When P solute at the (10-13)[1-210] symmetrical tilt grain boundary in hcp Ru (solute replacing Ru at 3.6 Å from the GB plane, coverage of 1 atom per 0.67 nm²) is calculated with r2SCAN (remark: this method missed its lab check), the segregation energy ΔE$_{seg}$ from a bulk Ru substitutional site (negative if bound) is 0.01 eV.